DFT results

crystal, symmetry, system, method, remark, result
In₃Al₂N₄As, #160, under biaxial strain of -3% in the (101̄0) plane, PET-OMat-S (machine-learned potential), -, "energy relative to the unstrained cell 17.31 meV/atom; mean in-plane stress, positive in tension -5.816 GPa"
gamma′-Ni₃Al, #221, uniaxial strain ε = -1% along [001], EAM (force field), without LO-TO splitting, highest zone-center phonon frequency 375 cm⁻¹
Ag₇Sn, #225, -, HSE12s, -, volume 18.4 Å³ per atom
ordered Ga₂Te₀.₅S₁.₅Se, #8, -, PET-OMat-S (machine-learned potential), -, elastic Debye temperature 218.4 K